Calculated properties

MS-PBEl gives RuPt2Al4 (R-3m, #166) a density of states within about 0.2 eV of the Fermi energy of 0.267 states/eV per atom.

DFT (PBEsol) gives a (100)-oriented Ti3SnC surface (P4/mbm, #127) (8.9 Å thick film) a density of states within about 0.2 eV of the Fermi energy of 0.945 states/eV per atom.

r2SCAN meta-GGA gives the (101) surface of W2Co (I4/mcm) (7.4 Å film) a density of states within about 0.2 eV of the Fermi energy of 0.992 states/eV per atom.

HSE03+SOC gives a (101)-oriented IrIn2 surface (I4/mcm, #140) (6.4 Å thick film) a density of states within about 0.2 eV of the Fermi energy of 0.425 states/eV per atom.

When CoPt3 (Cu3Au type, Pm-3m) is measured, the ordered moment is 1.64 μB (for Co, atomically ordered). DFT-LDA gives CoPt3 (Pmmm, #47) a density of states within about 0.2 eV of the Fermi energy of 1.334 states/eV per atom, a Fermi velocity averaged over the Fermi surface of 3.083 10⁵ m/s, a spin polarization P close to the Fermi level of -18.81 % and a max. atomic spin moment ms of 1.882 μ_B.

r²SCAN+rVV10 predicts that a 2D sheet of V3S2 (I4/mmm, #139) (3L) has a density of states within about 0.2 eV of the Fermi energy of 0.600 states/eV per atom.

r2SCAN meta-GGA predicts that a (010)-oriented TaW2Mo surface (Imm2, #44) (4.5 Å thick film) has a density of states within about 0.2 eV of the Fermi energy of 1.157 states/eV per atom.

rMS-RPBEl predicts that the (010) surface of InAuAs2 (C2/m) (5.5 Å film) (remark: doubtful) has a density of states within about 0.2 eV of the Fermi energy of 0.315 states/eV per atom.